ordered Mg₂Sn₀.₅Ge₀.₅O₄ in F4̄3m by r2SCAN+D3(BJ)-ATM → formation enthalpy -2.55 eV per atom
TlScTe₂ in R3m by HSE06 → formation enthalpy -1.09 eV per atom
ordered PbGeSe₀.₅S₀.₅Te in Pm by HSE06 → formation enthalpy -0.29 eV per atom
MgZnO2 in C2/c by SevenNet-l3i5 (machine-learned potential) → formation enthalpy -1.88 eV per atom
NaK₂Cl₃ in I4/mmm by HSE06 (remark: doubtful: it includes the strain energy of another functional's geometry) → formation enthalpy -1.98 eV per atom
HfTaNbAl₉ in Fmm2 by PBEsol → formation enthalpy -0.38 eV per atom
Pb₄SnSTe₄ in R3m by PBEsol → formation enthalpy -0.38 eV per atom
SrTiN₂ in R3̄m by LDA (remark: doubtful: it includes the strain energy of another functional's geometry) → formation enthalpy -1.53 eV per atom
WPt₃S₈ in P3̄m1 by r²SCAN (remark: doubtful: it includes the strain energy of another functional's geometry) → formation enthalpy -0.47 eV per atom
TiPtAg in I4mm by LDA → formation enthalpy -0.54 eV per atom
ordered Ti₀.₂₅Hf₀.₇₅ in P4/mmm by PBEsol → formation enthalpy 0.14 eV per atom
ordered Mg₀.₅Zn₀.₅La₂N₂ in Cmmm by WC → formation enthalpy -1.28 eV per atom
Sr2ZnPbS4 in P2/m by PET-OMAD-S (machine-learned potential) → formation enthalpy -1.26 eV per atom
CaMgPt₂Al in I4̄m2 by rev-vdW-DF2 (remark: doubtful: it includes the strain energy of another functional's geometry) → formation enthalpy -0.87 eV per atom
La3Y3Zn3Al2Ga in Imm2 by r²SCAN → formation enthalpy -0.43 eV per atom
K₂AgNbO₄ in I4̄ by LDA (remark: doubtful: it includes the strain energy of another functional's geometry) → formation enthalpy -2.07 eV per atom
Zr4InO2S in P-6m2 by r2SCAN+D3(BJ)-ATM → formation enthalpy -1.83 eV per atom
B₄N₂PAs in P3m1 by PET-OMat-S (machine-learned potential) → formation enthalpy -0.05 eV per atom
Zr₃ZnAl₂ in P4/mmm by r2SCAN+rVV10+SOC → formation enthalpy -0.42 eV per atom
MgZn₂S₃ in P3m1 by HSE06 → formation enthalpy -1.17 eV per atom
Nb₃Ti₃Ge₂Si in P6̄2m by r²SCAN → formation enthalpy -0.67 eV per atom
MoNi in P4/mmm by PET-OMat-S (machine-learned potential) → formation enthalpy 0.01 eV per atom
SrAuIn2Ge in I4mm by r²SCAN → formation enthalpy -0.56 eV per atom
Mn2Al2Ge in P-3m1 by LDA (remark: doubtful: it includes the strain energy of another functional's geometry) → formation enthalpy -0.07 eV per atom